bilayer of GaSe-type GaInS2 (S-In-Ga-S from the bottom) on SnS2 midway between AbC AbbA and AbC BccB stacking, site order bottom to top, uppercase = anion, coherently strained layers by optB86b-vdW (remark: not checked against measurements) => energy relative to AbC AbbA stacking 16.70 meV per unit cell, vertical distance between the nearest atomic planes of adjacent layers 3.109 Å, electrostatic potential of the top vacuum region relative to the bottom one 393.6 mV
bilayer of GaSe-type GaInS2 (S-In-Ga-S from the bottom) on HfSe2 with its upper layer shifted 5/6 of the cell's long diagonal from AbC CaaC stacking, labels start at the bottom plane, anions in upper case, common lattice imposed by strain, AbC AbbA falls at 1/3 by r2SCAN+rVV10 (remark: not checked against measurements) => energy relative to AbC AbbA stacking 47.72 meV per unit cell, vertical distance between the nearest atomic planes of adjacent layers 3.469 Å, electrostatic potential of the top vacuum region relative to the bottom one 399.1 mV
bilayer of GaSe-type Ga2SSe (Se-Ga-Ga-S from the bottom) on HfS2 in AbC BccB stacking, site order bottom to top, uppercase = anion, coherently strained layers by HSE06-D3(BJ) on r2SCAN+rVV10 geometries (remark: not checked against measurements; sensitive to the layer spacing, which this method didn't relax) => energy relative to AbC AbbA stacking 15.44 meV per unit cell